According to r2SCAN meta-GGA, AlCuNd (P-62m, No. 189) has a volume of 20.4 Å³/atom.

According to r2SCAN meta-GGA, Sn2Pd4CaBa (P-6m2, No. 187) has a mean Bader basin volume (Ba) of 28.6 Å³, a mean Bader basin volume (Ca) of 14.1 Å³, a mean Bader basin volume (Pd) of 23.7 Å³ and a mean Bader basin volume (Sn) of 25.6 Å³.

According to r2SCAN meta-GGA, GaNi6Hf (P4/mmm, No. 123) has a states at the Fermi level of 0.55 per eV per atom.

At the r2SCAN+U+rVV10 level, CrBa2RbBr8 (P2/m, No. 10) shows a volume of 35.0 Å³/atom.

According to r2SCAN meta-GGA, ordered Ta0.5Nb0.5W (P4/mmm, No. 123) has an electrons per atom (filled shells, Ta 5d) of 4.0, a band centre from the Fermi level (filled shells, Ta 5d) of -2.14 eV, an electrons per atom (filled shells, Nb 4d) of 4.3, a band centre from the Fermi level (filled shells, Nb 4d) of -2.07 eV, an electrons per atom (filled shells, W 5d) of 5.0 and a band centre from the Fermi level (filled shells, W 5d) of -1.99 eV.

At the r2SCAN+U level, Cr2MnSrO8 (P-3m1, No. 164) shows a nearest neighbours (Cr–O) of 1.62 Å, a nearest neighbours (Mn–O) of 2.10 Å and a nearest neighbours (Sr–O) of 2.61 Å.

At the r2SCAN meta-GGA level, Ti3Ga2Al (Cmmm) shows an electrons per atom (filled shells, Al 3p) of 2.3 and a band centre from the Fermi level (filled shells, Al 3p) of -3.23 eV.

According to r2SCAN+rVV10, CsKYb2Bi2 (P4mm) has an electron mass (in the ab plane) of 0.59 m_e and an electron mass (along c) of 0.54 m_e.